DFT results

* monoclinic ZrO2 (P21/c), C on O's site next to Nb on Zr's site, charge +3, at a 3-fold site of O, C1 symmetry: r2SCAN mean distance from C to 2 O neighbours (for the defect's C) 1.487 Å, net spin moment 0 μB